Ca$_{2}$IrRhAg in Cm was studied in HSE06, where its volume equals 21 Å^3/atom.

Sr$_{2}$SCl$_{2}$ in P$\bar{3}$m1 was studied in rVV10 (remark: doubtful: it relaxed to a cell whose proportions differ from the given one's by over 8%), where its bulk modulus K equals 31 GPa.

YHf$_{2}$Rh$_{3}$ in P4/mmm was studied in r2SCAN, where its mean density of states in a window of roughly ±0.2 eV centred on E$_{F}$ equals 0.730 states/eV per atom, its ħω_p (directional average) equals 4.483 eV, its Drude plasma frequency for light polarized in the basal plane equals 4.791 eV, its ω$_{p}$ ∥ c equals 3.792 eV, its ρ$_{0λ}$ averaged over transport directions equals 11.66 10⁻¹⁶ Ω m² and its ab-plane ρ × λ equals 10.57 10⁻¹⁶ Ω m².

Hf$_{3}$AuAl$_{3}$Si$_{2}$ in P$\bar{6}$2m was studied in MACE-MPA-0 (machine-learned potential), where its formation energy equals -0.6 eV atom⁻¹.